DFT results

When an O atom (bonded to 1 In, 1 Ga and 1 Zn; 3.20 Å from the defect) at interstitial H (charge +1; as a hydroxyl; nearest metals Ga at 2.3 Å, Ga at 2.6 Å, In at 2.8 Å, In at 3.1 Å and In at 3.1 Å) in amorphous InGaZnO$_{4}$ generated with a cooling rate of 3 K/ps is calculated with r2SCAN meta-GGA (remark: not checked against measurements; a learned potential made the glass; without the cell's charged background, about 0.2 eV higher per unit of positive charge; with the core hole its sign may differ), the initial-state O 1s core-level binding energy shift relative to the O average in the defect-free film is 0.09 eV and the O 1s binding energy shift in the initial-state approximation, relative to the same atom without the defect is 0.25 eV.